DFT results

compound; system; theory; remark; A_iso(¹⁷⁷Hf) [MHz]; ¹⁷⁷Hf anisotropic hyperfine parameter b (A∥ = a + 2b) [MHz]
monoclinic hafnium(IV) oxide; pair made of strontium replacing hafnium and a vacant oxygen site, charge +1, spin 1/2, on the O site with 3 Hf at a mean 2.08 Å, about C1 symmetry, nucleus: Hf with 7 O at 2.04 to 2.26 Å, 2.21 Å from the atom with the most spin; HSE06 hybrid DFT; "this charge is never the stable one; the isotropic part lacks core polarization"; -13.0; 0.36